crystal & symmetry & system & theory & remark & d(F–C) to the closest C atom [Å] & bond-stretching force constant k between F and its nearest C neighbor [eV/Å²] & d(F–C) for the 2nd closest C atom [Å] & bond-stretching force constant between fluorine and its 2nd closest carbon atom [eV/Å²] & 3rd shortest F–C interatomic distance [Å] & spring constant for stretching between fluorine and the 3rd closest carbon atom [eV/Å²] \\
\hline
C & Fd-3m & F on C's site, neutral, 1 unpaired electron & DFT-HSE06 & its small supercell probably lowers the symmetry; from a small supercell, whose images affect the defect strongly & 1.35 & 26.9 & 1.98 & 6.3 & 1.99 & 8.2 \\